[r²SCAN] CaLa2Cu4Si4 (calcium lanthanum copper silicide) in Immm: average volume of calcium atoms by Bader partitioning = 13.9 Å3, average volume of lanthanum atoms by Bader partitioning = 21.5 Å3, average volume of copper atoms by Bader partitioning = 16.7 Å3, average volume of silicon atoms by Bader partitioning = 21.5 Å3
[r²SCAN] intermetallic WPdPt14 in P4/mmm: average volume of tungsten atoms by Bader partitioning = 12.3 Å3, average volume of palladium atoms by Bader partitioning = 13.3 Å3, average volume of platinum atoms by Bader partitioning = 15.6 Å3
[r²SCAN] Ti5GaSb3 in P63/mcm: average volume of titanium atoms by Bader partitioning = 11.8 Å3, average volume of gallium atoms by Bader partitioning = 18.8 Å3, average volume of antimony atoms by Bader partitioning = 27.5 Å3
[r²SCAN+rVV10] Ba4Sb3 (barium antimonide) in I-43d: average volume of barium atoms by Bader partitioning = 30.4 Å3, average volume of antimony atoms by Bader partitioning = 54.3 Å3
[r²SCAN] CsAtO3 in R3m: average volume of cesium atoms by Bader partitioning = 31.7 Å3, average volume of astatine atoms by Bader partitioning = 17.0 Å3, average volume of oxygen atoms by Bader partitioning = 16.2 Å3
[r²SCAN] YScPtCu in Amm2: average volume of yttrium atoms by Bader partitioning = 15.8 Å3, average volume of scandium atoms by Bader partitioning = 12.1 Å3, average volume of platinum atoms by Bader partitioning = 29.8 Å3, average volume of copper atoms by Bader partitioning = 22.5 Å3
[r²SCAN] Ba2ZnSi2O7 in C2/c: average volume of barium atoms by Bader partitioning = 24.8 Å3, average volume of zinc atoms by Bader partitioning = 10.5 Å3, average volume of silicon atoms by Bader partitioning = 2.9 Å3, average volume of oxygen atoms by Bader partitioning = 16.1 Å3
[r²SCAN] La2MoC2 in P42/mnm: average volume of lanthanum atoms by Bader partitioning = 22.6 Å3, average volume of molybdenum atoms by Bader partitioning = 17.3 Å3, average volume of carbon atoms by Bader partitioning = 14.4 Å3
[r²SCAN] intermetallic Ca4NiCu in C2/c: average volume of calcium atoms by Bader partitioning = 19.6 Å3, average volume of nickel atoms by Bader partitioning = 40.1 Å3, average volume of copper atoms by Bader partitioning = 50.7 Å3
[r²SCAN] La6CoIn2C in R-3: average volume of lanthanum atoms by Bader partitioning = 26.7 Å3, average volume of cobalt atoms by Bader partitioning = 22.5 Å3, average volume of indium atoms by Bader partitioning = 48.5 Å3, average volume of carbon atoms by Bader partitioning = 17.5 Å3
[r²SCAN+rVV10] SbAsO4 in P21/m: average volume of antimony atoms by Bader partitioning = 18.6 Å3, average volume of arsenic atoms by Bader partitioning = 7.7 Å3, average volume of oxygen atoms by Bader partitioning = 15.3 Å3
[r²SCAN] La7In3N2 (lanthanum indium nitride) in Cmmm: average volume of lanthanum atoms by Bader partitioning = 25.5 Å3, average volume of indium atoms by Bader partitioning = 41.1 Å3, average volume of nitrogen atoms by Bader partitioning = 14.8 Å3
[r²SCAN+U] Cr3Nb(PO4)6 in R3: average volume of chromium atoms by Bader partitioning = 6.6 Å3, average volume of niobium atoms by Bader partitioning = 8.7 Å3, average volume of phosphorus atoms by Bader partitioning = 2.8 Å3, average volume of oxygen atoms by Bader partitioning = 15.5 Å3
[r²SCAN+rVV10] CsCuPuSe3 in Cmcm: average volume of cesium atoms by Bader partitioning = 36.9 Å3, average volume of copper atoms by Bader partitioning = 14.6 Å3, average volume of plutonium atoms by Bader partitioning = 19.6 Å3, average volume of selenium atoms by Bader partitioning = 33.8 Å3
[r²SCAN+rVV10] SrBi2Cu2O4Te2 in I4/mmm: average volume of strontium atoms by Bader partitioning = 15.7 Å3, average volume of bismuth atoms by Bader partitioning = 22.6 Å3, average volume of copper atoms by Bader partitioning = 13.9 Å3, average volume of oxygen atoms by Bader partitioning = 14.7 Å3, average volume of tellurium atoms by Bader partitioning = 33.8 Å3
[r²SCAN+rVV10] Cs6InS4 (cesium indium sulfide) in P63mc: average volume of cesium atoms by Bader partitioning = 40.9 Å3, average volume of indium atoms by Bader partitioning = 18.5 Å3, average volume of sulfur atoms by Bader partitioning = 37.5 Å3